* m-hafnia, (Nb_Hf–Lu_Hf) defect complex, charge -1, spin 1/2, about C1 symmetry, nucleus: Nb with 7 O at 2.00 to 2.27 Å, part of the defect and with the most spin: DFT-HSE06 (remark: transition-metal guests' couplings missed their lab check; much of the isotropic part may be the PAW potential's error; the PAW potential put a test molecule's isotropic part far off; the orbital term is left out, and may be large) principal ⁹³Nb hyperfine value (smallest in size) -64.1 MHz, principal ⁹³Nb hyperfine value (middle in size) -254 MHz, principal ⁹³Nb hyperfine value (largest in size) -441 MHz, core-polarization part of the isotropic ⁹³Nb hyperfine coupling -49.1 MHz
* 3C-silicon carbide, point defect Pt_Si, most favourable atomic arrangement for each defect charge: DFT-HSE06 (remark: the spin is unsure; not checked against measurements) relaxation volume (charge 0) 6.5 Å³, slope of the formation energy with tensile biaxial strain in the (001) plane (charge 0, minimum over orientations) -200 meV/%, slope of the formation energy with tensile biaxial strain in the (001) plane (charge 0, maximum over orientations) -87 meV/%, slope of the formation energy with tensile strain under uniaxial stress along [110] (charge 0, minimum over orientations) -106 meV/%, slope of the formation energy with tensile strain under uniaxial stress along [110] (charge 0, maximum over orientations) -46 meV/%
* reaction AlH(Cp)* → Al(Cp)* + H* on Al-terminated NiAl(100): rev-vdW-DF2 (remark: this method puts whole depositions too far uphill; an adsorbate's ring lies on the surface, and has nearly left its metal) reaction energy (each species adsorbed separately) 0.04 eV
* H interstitial near where SiO2 meets the (1-100) face of GaN, d = 1.3 Å from interface 2 into GaN, 1 N bond(s) for q = +1, 3 Ga bond(s) for q = -1: HISS (remark: one site in one model; the H stays a proton, with its electrons on the stack's own atoms; its depth differs with its charge; the same calculation in HSE06 missed its lab check) effective correlation energy U (charge 0) -0.16 eV
* exchange reaction NbBr5(g) + SiCl4(g) → NbBr4Cl(g) + SiBrCl3(g): ωB97M-V//ωB97X-D3(BJ) (remark: not checked against measurements) activation enthalpy at 298 K (from separated reactants, singlet path) 94.2 kJ/mol
* amorphous 1:1:2 indium-gallium-zinc oxide, In atom (with a share of the trapped electrons; neighbours O at 2.11, 2.12 and 2.39 Å; nearest metal Zn at 2.68 Å; 1.38 Å from the defect) at an O vacancy with one H 4.8 Å away (charge -1; as H on metal; the missing O was bonded to 1 In and 2 Zn; the metals nearest to the vacant site are In at 1.4 Å, Zn at 2.0 Å, Zn at 2.5 Å, Zn at 3.1 Å and Zn at 3.3 Å): DFT-r2SCAN (remark: not checked against measurements; a learned potential made the glass; metals trap two of the electrons, and in HSE06 such forms are almost never as stable as charge +1; without the cell's charged background, about 0.2 eV higher per unit of positive charge; with the core hole its sign may differ) initial-state In 1s binding-energy shift (relative to its element's mean in the defect-free film) 0.06 eV, initial-state In 1s binding-energy shift (relative to the same atom without the defect) -0.03 eV
* Na/Sc co-doped rocksalt ZnO with 25% Na and 25% Sc on the cation sites, zero stress, one Zn24Na12Sc12O48 special quasirandom structure (SQS): r2SCAN+rVV10 effective coordination number of O 5.5, mean bond length of O 2.158 Å
* rhombohedral LAO, point defect V_La, total spin moment of 3 μB in the 0 charge state and 2 μB in the -1 charge state: DD-r2SCAN (remark: the spin is unsure; from an extrapolated curve; such barriers missed their lab check, and real ones can be far lower) classical capture barrier from the configuration-coordinate curves (hole capture at charge -1) 0.00 eV, Marcus capture barrier (hole capture at charge -1) 0.01 eV